Simulation summary

formula & symmetry & case & theory & remark & result \\
\hline
a Si vacancy near the interface of SiO2 on the polar faces of 4H-SiC & - & 1.3 Å into the 4H-SiC from interface 2, the C face, (000-1), of 4H-SiC against SiO2, at a site bonded to 4 C, Fermi level at the VBM of 4H-SiC, against Si & HISS & one site in one model; the defect moves or rebonds away from this site; not checked against measurements & formation energy of the defect with charge q = +2 -0.08 eV; formation energy of the defect with charge q = +1 1.26 eV; formation energy of the defect with charge q = 0 4.35 eV; formation energy of the defect with charge q = -1 7.14 eV; formation energy of the defect with charge q = -2 11.11 eV \\
rhodium aluminide & Pm3̄m & Ni_Rh at the (110) APB, 1/2[11̄1] shift, after a sideways translation away from the ideal geometry & DFT-r2SCAN & - & QTAIM charge of Ni in the site adjacent to the fault plane -1.21 e; distance between nickel and its closest atom, for Ni on the site nearest the fault plane 2.505 Å; Bader charge of Ni far from the fault -1.24 e; d_NN(Ni) far from the fault 2.55 Å; relaxation volume far from the fault -2.2 Å3 \\
bare Mo(110) & - & tetrakis(dimethylamido)hafnium adsorbed on a full inhibitor layer of 3-hexyne (bound by hexyne → C6H9* + ½ H2; 3.3 per nm²), less one molecule per cell,, 1.54 nm² cell & r²SCAN+rVV10 & - & shortest H–Mo distance between the molecule and the surface (H in the molecule, Mo in the surface) 2.50 Å; height of the precursor Hf atom above the topmost heavy atom of the undisturbed layer 2.3 Å; q_Bader of the adsorbed molecule 0.01 e \\
the reaction CH3C(CH2)CH3* → CH3C(CH2)CH2* + H* on Al-terminated RuAl(100) precovered with 1.9 tmm per nm² & - & 1.07 nm² cell, tmm: trimethylenemethane & rev-vdW-DF2 & not checked against measurements & ΔE_rxn (species adsorbed separately) -0.32 eV \\